## InGaZnO₄ (amorphous, low density, 5.24 g/cm³), O atom (bonded to 2 In and 2 Zn; 3.90 Å from the defect) at interstitial H (charge +1; as a hydroxyl; nearest metals Zn at 2.5 Å, Zn at 2.5 Å, In at 2.8 Å, In at 2.8 Å and Ga at 2.9 Å)
r2SCAN meta-GGA results
remark: not checked against measurements; a learned potential made the glass; includes a lasting rearrangement of the glass; without the cell's charged background, about 0.2 eV higher per unit of positive charge; with the core hole its sign may differ
initial-state contribution to the O 1s binding energy shift from the average over O atoms in the defect-free film: -0.22 eV
initial-state O 1s core-level binding energy shift relative to the same atom in the defect-free structure: 0.14 eV